First-principles data

* wolframite-type gallium niobate: DFT (PBEsol) (remark: without LO-TO splitting) ω<sub>max</sub>(Γ) 808 cm-1
* CuSn<sub>2</sub>GaO<sub>4</sub> (C2/m, no. 12), +3% uniaxial deformation along [001]: HSE12s computed E<sub>gap</sub> 2.0 eV
* ZnSbSe (Pmn2<sub>1</sub>, no. 31): PET-OMat-S (machine-learned potential) (remark: doubtful: it relaxed to a cell whose proportions differ from the given one's by over 8%) softest optical mode frequency at q = 0 (negative if unstable) 38.86 cm-1
* HfTiPdCu (P4mm, no. 99): r2SCAN meta-GGA room-temperature resistivity 21 uOhm cm
* SrHgSn (P6<sub>3</sub>mc, no. 186), -2% uniaxial deformation along [0001]: PET-MAD-S 1.6 (machine-learned potential) cell volume per atom 29 A^3/atom
* YMoGe (P4/nmm), on the lattice of YTaGe: PET-OMat-S (machine-learned potential) (remark: without LO-TO splitting) ω<sub>max</sub>(Γ) 222 cm-1
* LaTaPO (P4/nmm, no. 129): r2SCAN meta-GGA cell volume per atom 19 A^3/atom
* Mo<sub>2</sub>Si (I4/mcm, no. 140): DFT (PBEsol) DOS near E<sub>F</sub> (about ±0.4 eV) 0.736 states/eV per atom
* SrScAu2Ga2 (P-3m1): r2SCAN meta-GGA unit cell dimension a 4.499 Å, cell parameter along the c axis 7.398 Å, mass density 8.527 g/cm³, mean NN distance 2.799 Å
* Sc<sub>2</sub>AlN<sub>3</sub> (C2/c, no. 15): DFT-LDA computed minimum direct energy gap 1.447 eV
* IrRhIn<sub>2</sub> (P4/mmm, no. 123): SevenNet-0 (machine-learned potential) G<sub>Hill</sub> 34.06 GPa, aggregate Young's modulus Y (VRH) 95.72 GPa, elastic stiffness c11 226.8 GPa, elastic stiffness c12 120.1 GPa, elastic stiffness c13 157.3 GPa, elastic stiffness c33 190.2 GPa
* CdHg2S3 (Cc): DFT (PBEsol) formation energy from the elements -0.3 eV atom⁻¹
* WMoSn (I4/mmm, no. 139), -0.5% isotropic strain within the (001) plane: vdW-DF3-opt2 computed E<sub>gap</sub> 0.0 eV
* LiAgZnBr4 (I-4): DFT (PBEsol) average electron effective mass 0.31 m_e
* InYO<sub>2</sub> (R-3m, no. 166): DFT (PBEsol) softest optical mode frequency at q = 0 (negative if unstable) 51.35 cm-1
* VAgSi<sub>2</sub> (P4/mmm, no. 123): r²SCAN+D3(BJ)-ATM cell volume per atom 15 A^3/atom